First-principles data

B3LYP-D4/C-PCM with no outer waters predicts that the aqueous [Mn(OH)(H2O)5]²⁺ ion (octahedral, quintet) has a bond length from Mn to hydroxide of 1.784 Å, a shortest bond length from Mn to water of 2.018 Å and a longest bond length from Mn to water of 2.151 Å.